First-principles data

Compound, Case, Theory, Remark, Result
amorphous SiO2 with 4.1 OH/nm², "MoOCl4 adsorbed on a full inhibitor layer of ethanol (bound by EtOH + OH* → C2H5O* + H2O; 3.4 per nm²), 1.45 nm² periodic slab model", transition-state theory on r²SCAN+rVV10, not checked against measurements; one patch of a glass that a learned potential made; the slab has a lower form; with estimated vibrations, Arrhenius activation energy of molecular desorption (400 °C) 0.50 eV; log10 of the prefactor of molecular desorption in s⁻¹ (400 °C) 16.6; log10 of the rate constant of molecular desorption in s⁻¹ (250 °C) 11.7; log10 of the rate constant of molecular desorption in s⁻¹ (400 °C) 12.8
bare W(110), "MoO2Cl2 adsorbed on a full inhibitor layer of pyridine (bound by pyridine → C5H4N* + ½ H2; 4.7 per nm²), 1.48 nm² cell", transition-state theory on optB88-vdW//r²SCAN+rVV10, "not checked against measurements; it binds more strongly between the inhibitors; the adsorbed precursor is ionized, so this holds only at about one per cell; with estimated vibrations", Arrhenius activation energy of molecular desorption (400 °C) 0.89 eV; log10 of the rate constant of molecular desorption in s⁻¹ (250 °C) 7.9; log10 of the rate constant of molecular desorption in s⁻¹ (400 °C) 9.8; log10 of the rate constant of molecular desorption in s⁻¹ (550 °C) 11.0
amorphous Al2O3 with 7.2 OH per nm², "dicarbonyl(cyclopentadienyl)cobalt adsorbed, 1.11 nm² cell", transition-state theory on HSE06-D3(BJ)//r²SCAN+rVV10, not checked against measurements; includes a surface proton's move; one patch of a glass that a learned potential made; the slab has a lower form, Arrhenius activation energy of molecular desorption (250 °C) 0.81 eV; log10 of the rate constant of molecular desorption in s⁻¹ (150 °C) 8.3; log10 of the rate constant of molecular desorption in s⁻¹ (250 °C) 10.2; log10 of the rate constant of molecular desorption in s⁻¹ (350 °C) 11.5; log10 of the rate constant of molecular desorption in s⁻¹ (450 °C) 12.3
amorphous HfO2 with 6.7 OH/nm², "MoCl5 adsorbed on a full inhibitor layer of acetic acid (bound by AcOH + OH* → C2H3O2* + H2O; 6.7 per nm²), 1.19 nm² periodic slab model", transition-state theory on rev-vdW-DF2//r²SCAN+rVV10, not checked against measurements; one patch of a glass that a learned potential made; with estimated vibrations, Arrhenius activation energy of molecular desorption (400 °C) 1.12 eV; log10 of the rate constant of molecular desorption in s⁻¹ (250 °C) 8.2; log10 of the rate constant of molecular desorption in s⁻¹ (400 °C) 10.7; log10 of the rate constant of molecular desorption in s⁻¹ (550 °C) 12.2
clean Ru(0001), "HfI4 adsorbed, 1.01 nm² periodic slab model", transition-state theory on rev-vdW-DF2//r²SCAN+rVV10, this method missed its lab check on desorption, Arrhenius activation energy of molecular desorption (250 °C) 4.90 eV; log10 of the rate constant of molecular desorption in s⁻¹ (150 °C) -40.9; log10 of the rate constant of molecular desorption in s⁻¹ (250 °C) -29.7; log10 of the rate constant of molecular desorption in s⁻¹ (350 °C) -22.1; log10 of the rate constant of molecular desorption in s⁻¹ (450 °C) -16.7
amorphous TiO2 with 4.1 OH/nm², "bis(ethylcyclopentadienyl)ruthenium adsorbed on a full inhibitor layer of pyridine (bound by pyridine + H* → C5H6N*; 1.4 per nm²), less one molecule per cell,, 1.46 nm² periodic slab model", transition-state theory on rev-vdW-DF2//r²SCAN+rVV10, not checked against measurements; one patch of a glass that a learned potential made; with estimated vibrations, Arrhenius activation energy of molecular desorption (250 °C) 0.70 eV; log10 of the rate constant of molecular desorption in s⁻¹ (150 °C) 9.9; log10 of the rate constant of molecular desorption in s⁻¹ (250 °C) 11.5; log10 of the rate constant of molecular desorption in s⁻¹ (350 °C) 12.6
clean Cu(111), "tetrakis(dimethylamido)hafnium adsorbed on a full inhibitor layer of CF3COOH (bound by CF3COOH → C2O2F3* + ½ H2; 6.1 per nm²), less one molecule per cell,, 1.48 nm² periodic slab model", transition-state theory on r²SCAN+rVV10, not checked against measurements; with estimated vibrations, Arrhenius activation energy of molecular desorption (250 °C) 1.08 eV; log10 of the prefactor of molecular desorption in s⁻¹ (250 °C) 22.3; log10 of the rate constant of molecular desorption in s⁻¹ (150 °C) 9.4; log10 of the rate constant of molecular desorption in s⁻¹ (250 °C) 11.9
"disordered RuO2 layer on Ru(0001), with 3.8 OH per nm² (a model of ruthenium's native oxide)", "pyridine adsorbed, 1.57 nm² periodic slab model", transition-state theory on rev-vdW-DF2//r²SCAN+rVV10, not checked against measurements; includes a rearrangement of the surface; its electronic state is in doubt; one patch of a glass that a learned potential made, Arrhenius activation energy of molecular desorption (250 °C) 1.23 eV; log10 of the rate constant of molecular desorption in s⁻¹ (150 °C) 2.6; log10 of the rate constant of molecular desorption in s⁻¹ (250 °C) 5.5; log10 of the rate constant of molecular desorption in s⁻¹ (350 °C) 7.4; log10 of the rate constant of molecular desorption in s⁻¹ (450 °C) 8.7
clean Mo(110), "bis(2,4-dimethylpentadienyl)ruthenium adsorbed, 1.12 nm² periodic slab model", transition-state theory on rev-vdW-DF2//r²SCAN+rVV10, this method missed its lab check on desorption; the adsorbed molecule has a nearly broken bond, Arrhenius activation energy of molecular desorption (250 °C) 4.46 eV; log10 of the rate constant of molecular desorption in s⁻¹ (150 °C) -32.7; log10 of the rate constant of molecular desorption in s⁻¹ (250 °C) -22.5; log10 of the rate constant of molecular desorption in s⁻¹ (350 °C) -15.6; log10 of the rate constant of molecular desorption in s⁻¹ (450 °C) -10.7
"amorphous Si3N4 film surface with NH2 and NH site densities of 4.3 and 4.3 nm⁻², respectively", "tricarbonyl(cycloheptatriene)molybdenum adsorbed on a full inhibitor layer of acetic acid (bound by AcOH + NH2* → C2H3O2* + NH3; 4.3 per nm²), less one molecule per cell,, 1.16 nm² periodic slab model", transition-state theory on rev-vdW-DF2//r²SCAN+rVV10, not checked against measurements; one patch of a glass that a learned potential made; the slab has a lower form; with estimated vibrations, Arrhenius activation energy of molecular desorption (250 °C) 0.63 eV; log10 of the rate constant of molecular desorption in s⁻¹ (150 °C) 10.4; log10 of the rate constant of molecular desorption in s⁻¹ (250 °C) 11.9; log10 of the rate constant of molecular desorption in s⁻¹ (350 °C) 12.8
"hydroxylated ZrO2(-111) in the monoclinic phase, with 4.5 bridging OH/nm²", "(1-ethyl-1,4-cyclohexadiene)(ethylbenzene)ruthenium adsorbed, 1.33 nm² periodic slab model", transition-state theory on ωB97M-V//r²SCAN+rVV10, not checked against measurements, Arrhenius activation energy of molecular desorption (250 °C) 1.13 eV; log10 of the rate constant of molecular desorption in s⁻¹ (150 °C) 4.8; log10 of the rate constant of molecular desorption in s⁻¹ (250 °C) 7.4; log10 of the rate constant of molecular desorption in s⁻¹ (350 °C) 9.1; log10 of the rate constant of molecular desorption in s⁻¹ (450 °C) 10.3
bare Co(0001), "MoOF4 adsorbed, 0.84 nm² cell", transition-state theory on rev-vdW-DF2//r²SCAN+rVV10, this method missed its lab check on desorption; the adsorbed molecule has a nearly broken bond, Arrhenius activation energy of molecular desorption (250 °C) 1.02 eV; log10 of the rate constant of molecular desorption in s⁻¹ (150 °C) 5.0; log10 of the rate constant of molecular desorption in s⁻¹ (250 °C) 7.3; log10 of the rate constant of molecular desorption in s⁻¹ (350 °C) 8.9; log10 of the rate constant of molecular desorption in s⁻¹ (450 °C) 10.0
clean TiN (100) facet, "MoF6 adsorbed on a full inhibitor layer of butanethiol (bound by BuSH → C4H9S* + ½ H2; 5.6 per nm²), 1.78 nm² periodic slab model", transition-state theory on optB88-vdW//r²SCAN+rVV10, "not checked against measurements; its electronic state is in doubt; the adsorbed precursor is ionized, so this holds only at about one per cell; the reference layer relaxed to a lower form; with estimated vibrations", Arrhenius activation energy of molecular desorption (400 °C) 0.77 eV; log10 of the rate constant of molecular desorption in s⁻¹ (250 °C) 7.8; log10 of the rate constant of molecular desorption in s⁻¹ (400 °C) 9.5; log10 of the rate constant of molecular desorption in s⁻¹ (550 °C) 10.6